Computed values

formula & space group & case & functional & density of states N(E) averaged over approximately E_F ± 0.2 eV [states/eV per atom] & spin polarization near the Fermi level [%] & largest atomic spin magnetic moment [μB] & strain energy [meV per atom] & tension-positive uniaxial stress [GPa] \\
\hline
Ti2Co3Ni2Al3 & P4mm & +3% uniaxial strain along [100] & DFT (PBEsol) & 0.737 & -2.75 & 0.523 & 2.397 & 2.697 \\